{"formula": "C1 Si7", "sg": "I-42m", "xc": "PBE", "bulk modulus [GPa]": 108}
{"formula": "Hg3 S1 Te2", "sg": "P3m1", "xc": "Stillinger-Weber (force field)", "bulk modulus [GPa]": 49}
{"formula": "Al2 As1 Ga1 Sb2", "sg": "Pm", "xc": "PET-OMat-S (machine-learned potential)", "bulk modulus [GPa]": 51}
{"formula": "CoZnTe2", "sg": "R-3m", "xc": "MACE-MPA-0 (machine-learned potential)", "bulk modulus [GPa]": 61}
{"formula": "Na6CdI8", "sg": "Fm-3m", "xc": "PBEsol", "bulk modulus [GPa]": 14}
{"formula": "Cu1 Sc1 Zn1", "sg": "Cmcm", "xc": "PBEsol", "bulk modulus [GPa]": 102}
{"formula": "BiAsSeTe2", "sg": "R3m", "xc": "PET-MAD-S 1.6+D3(BJ) (machine-learned potential)", "bulk modulus [GPa]": 33}
{"formula": "zinc-blende GaP", "xc": "r²SCAN", "bulk modulus [GPa]": 90, "measured": "bulk modulus 88.3 GPa"}
{"formula": "Ge1 Hf1 O8 Si2", "sg": "C2/m", "xc": "SevenNet-0 (machine-learned potential)", "bulk modulus [GPa]": 245}
{"formula": "In1 Ni2 Sb1", "sg": "Pmn21", "xc": "PET-OMat-S (machine-learned potential)", "bulk modulus [GPa]": 89}
{"formula": "ordered Sn0.125Si0.875C", "sg": "P3m1", "xc": "PET-OMAD-S (machine-learned potential)", "bulk modulus [GPa]": 199}
{"formula": "Co1 Fe1 Pt6", "sg": "P4mm", "xc": "SevenNet-l3i5 (machine-learned potential)", "bulk modulus [GPa]": 244}
{"formula": "wurtzite InP", "xc": "GFN1-xTB (tight binding)", "bulk modulus [GPa]": 68, "measured": "InP (F-43m): bulk modulus 72.9 GPa"}
{"formula": "Ga1 N3 Sc2", "sg": "I4/mmm", "xc": "PBEsol", "bulk modulus [GPa]": 210}
{"formula": "In3 Pb1", "sg": "Cmmm", "xc": "PET-OMAD-S (machine-learned potential)", "remark": "doubtful", "bulk modulus [GPa]": 42}
{"formula": "Cr1 Mo3 N4", "sg": "P-3m1", "xc": "MACE-MPA-0 (machine-learned potential)", "bulk modulus [GPa]": 412}
{"formula": "ordered Ga0.5Al0.5Sb", "sg": "Pmn21", "xc": "MACE-MPA-0+D3(BJ) (machine-learned potential)", "bulk modulus [GPa]": 58}
{"formula": "SnSiGe2", "sg": "P-4m2", "xc": "PBEsol", "bulk modulus [GPa]": 64}
{"formula": "Cs2 I3 Na1", "sg": "P-3m1", "xc": "PET-MAD-S 1.6 (machine-learned potential)", "bulk modulus [GPa]": 11}
{"formula": "chalcopyrite CuInTe2", "xc": "PET-OMAD-S (machine-learned potential)", "bulk modulus [GPa]": 48, "measured": "bulk modulus 45.4 GPa (chalcopyrite)"}
{"formula": "ScLuF6", "sg": "P2/m", "xc": "SevenNet-l3i5 (machine-learned potential)", "bulk modulus [GPa]": 95}
{"formula": "Ca2 Cl1 P1", "sg": "P3m1", "xc": "PET-MAD-S 1.6 (machine-learned potential)", "bulk modulus [GPa]": 39}
{"formula": "K1 La1 O6 Sn2", "sg": "P4/mmm", "xc": "SevenNet-l3i5 (machine-learned potential)", "bulk modulus [GPa]": 147}
{"formula": "Al2 In1 N5 Sc2", "sg": "R3m", "xc": "MACE-MPA-0+D3(BJ) (machine-learned potential)", "bulk modulus [GPa]": 221}